First-principles data

Within rev-vdW-DF2, Hf_Rh in Rh(100) (site depth 1.8 Å) is found to have a height h of Hf above the top atoms of the bare surface of -1.74 angstrom, an off-site displacement of Hf of 0.09 angstrom, a distance between Hf and the closest Rh atom of 2.65 angstrom, a partial charge on Hf from Bader analysis of 1.58 e and a maximum host-atom displacement of 0.08 angstrom.